Q: What does r2SCAN+rVV10 give for SiH2(NHtBu)2 adsorbed on bare C54-TiSi2(001) (non-dissociative adsorption, θ = 0.64 nm⁻²) (remark: the thin slab distorts; the surface is metastable, as it has a lower form; at best metastable, as a reacted form is lower in r2SCAN+rVV10)?
A: The E_def,surf is 0.52 eV, the E_def(adsorbate) is 2.49 eV, the E_int between the deformed adsorbate and surface is -4.60 eV and the change in nonlocal dispersion energy on adsorption is -0.83 eV.

Q: What does r2SCAN+rVV10 give for Sc-substituted GaN in the layered hexagonal phase, kept flat, with Sc at 25% cation-site occupancy (on a wurtzite-phase (0001) template at +2% epitaxial strain, single quasirandom Ga36Sc12N48 supercell)?
A: The mean Bader charge on Ga atoms is 1.69 e, the mean Bader charge on Sc atoms is 1.89 e and the mean Bader charge on N atoms is -1.74 e.

Task: estimate the LDA + Landauer transport result for Mn substituting for Al at the (211) twin boundary in θ-CuAl2 (1.36 solute atoms per nm²) (remark: the same calculation in r2SCAN missed its lab check on pure metals' clean boundaries; may include another fault beside the boundary; what a magnetic solute adds depends strongly on the functional; may not be converged).
Answer: solute-induced increase in specific grain boundary resistance 0.13 fΩ m², area-normalized resistance 0.980 fΩ m², average probability of electron reflection 49.5 % and ballistic Landauer conductance per unit area 0.5051 ×10¹⁵ S/m²

Q: What does detailed balance with unit sticking on optB88-vdW//rev-vdW-DF2 give for SiHI3 on Si-terminated MnP-type RhSi(011), axes b < a < c (remark: the same calculation in rev-vdW-DF2 missed its lab check on binding energies; some starts fell apart, so it may be short-lived)?
A: The log10 of the desorption rate constant in s⁻¹ at 200 °C is 7.4, the log10 of the desorption rate constant in s⁻¹ at 300 °C is 9.0 and the log10 of the desorption rate constant in s⁻¹ at 400 °C is 10.2.